First-principles data

crystal  space group  theory  volume-normalised absorption cross-section of a small spherical particle in water over 400–700 nm [μm²/μm³]  volume-normalised absorption cross-section of a small spherical particle in water over 700–1350 nm [μm²/μm³]
HfTaPd6  P63/mmc  DFT (r2SCAN)  7.3  2.5
Ba2Pd6SbAs  R-3m  DFT (r2SCAN)  21  7.3
La2RuAuC  P4/mmm  DFT (r2SCAN)  25  4.9
YInAl2  P4/mmm  DFT (r2SCAN)  9.5  4.6
MoAl  Fd-3m  DFT (r2SCAN)  14  3.5
SrRhSb2  Cmcm  r2SCAN+rVV10  21  9.2
Ta2W3Mo2  C2/m  DFT (r2SCAN)  11  4.2
NaCl-type PrO  -  DFT (r2SCAN)  85  1.6
SrMgAgZn2  Imm2  DFT (r2SCAN)  27  2.9
La5Ag5Zn2  C2/m  DFT (r2SCAN)  31  4.7
La2YAu3  Cmmm  DFT (r2SCAN)  32  6.5
Hf3CPN  P-3m1  DFT (r2SCAN)  22  4.4
CaLa2Te3  Immm  r2SCAN+rVV10  11  23
SrNi5B2  Immm  DFT (r2SCAN)  17  4.0
AgCuSe2  C2/m  DFT (r2SCAN)  31  4.1
Pt2Sb  Cmc21  DFT (r2SCAN)  11  3.3